Simulation summary

## Cs₂K₂Pt₂B [I4/mmm]
r2SCAN+rVV10 results
magnetization M: 0.0 μ_B/atom

## Cs₂Al₂O(PO₄)₂ [P1̄]
r2SCAN results
density: 3.48 g/cm³
energy relative to competing phases: -41 meV/atom
atomisation energy per atom: 5.52 eV/atom
measured: Cs2Al2O(PO4)2 (triclinic): density 3.502 g/cm³ (single crystal, calculated from X-ray cell)

## solute Sb in host Cu (T = 350 °C, −1.5 GPa applied)
PBEsol results
remark: positive pressure is hydrostatic tension
binding energy of a vacancy to the solute: 0.483 eV
exchange barrier Eex: 0.459 eV

## Rb₄PtBi₂ [C2/m]
HSE06 results
calculated smallest valence-to-conduction band separation at the same k-point: 0.22 eV